Calculated properties

When N on O's site next to Y on Zr's site in ZrSiO4 [I41/amd] (charge 0, spin 1, about Cs symmetry) is calculated with r²SCAN on HSE06 geometries (remark: such values missed their lab check; not corrected for spin contamination; values under 150 MHz may be the supercell's), the zero-field splitting D (spin-spin part only) is 44646 MHz and the size of the zero-field splitting E (spin-spin part only) is 125 MHz.
We ran PBEsol on HSE06 geometries on the complex formed by a Mg-on-Si substitution and a C antisite on the Si site in 4H-carborundum [#186] (4H, charge state +1, S = 3/2, hexagonal and quasi-cubic Si sites, approximately Cs symmetry) (remark: such values missed their lab check; not corrected for spin contamination; values under 150 MHz may be the supercell's) and found that its zero-field splitting D (spin-spin part only) is 479 MHz and its size of the zero-field splitting E (spin-spin part only) is 42 MHz.